Simulation summary

BaZnSnSe4 (Ama2) was studied in r²SCAN, where its magnetic moment equals 0.00 Bohr magnetons per atom.
triclinic GeV2S7 (P1) was studied in r²SCAN+rVV10, where its crystallographic density D_x equals 3.54 g/cm^3, its energy relative to competing phases equals 160 meV/atom and its cohesive energy (E_coh) equals 4.15 eV atom⁻¹.
Within SCAN, rutile magnesium difluoride (P42/mnm) is found to have a formation enthalpy of -3.88 eV atom⁻¹. Experimentally, it has a formation enthalpy of -1124.2 kJ/mol (sellaite, 298.15 K).
Within r²SCAN+rVV10, tetragonal Rb2MgBr4 (I4/mmm) is found to have a formation enthalpy of -1.88 eV atom⁻¹.
monoclinic Ba3P2F4 (P2/c) was studied in HSE06, where its calculated smallest direct gap equals 1.24 eV and its calculated electronic band gap E_g with SOC included equals 1.24 eV.
Sr3NiO5 (P4/mmm) was studied in r²SCAN, where its shear modulus μ equals 55 GPa and its modulus of elasticity in tension equals 143 GPa.
Within r²SCAN, tetragonal La2Fe3Sn5 (I-42m) is found to have a magnetic moment of 0.00 Bohr magnetons per atom.
Within r²SCAN, trigonal Tl6Si2O7 (P-3) is found to have a crystallographic density D_x of 7.11 g/cm^3, an energy relative to competing phases of -67 meV/atom and a cohesive energy (E_coh) of 4.48 eV atom⁻¹.
Within r²SCAN, Ga2IrO6 (P21212) is found to have a largest atom-resolved magnetic moment of 0.98 μ_B, a spontaneous magnetization of 0.00 T and an energetic preference for ferromagnetism over the lowest-lying alternative ordering of -110 meV per magnetic atom.
triclinic Sr5Ca2Hf7(BO3)14 (P-1) was studied in PBE0, where its atomic volume equals 11.9 Å³ per atom.
Within r²SCAN, hexagonal PdPt9 (P-6m2) is found to have a formation enthalpy of 0.01 eV atom⁻¹.
Within r²SCAN, monoclinic MgMo2O7 (magnesium dimolybdate) (P21/c) is found to have a shear modulus μ of 18 GPa and a modulus of elasticity in tension of 45 GPa.